With r2SCAN, we obtain for Mg3Cu13 [P4mm] a bulk modulus of 122 GPa.

With r2SCAN, we obtain for Pt3Al5Si [C2/c] a bulk modulus of 150 GPa.

Calculations on Ni2Rh2GeSi [P4mm] with r2SCAN yield a bulk modulus of 222 GPa.

With r2SCAN, we obtain for Nb4Mn3Ru [Pmmm] a bulk modulus of 237 GPa.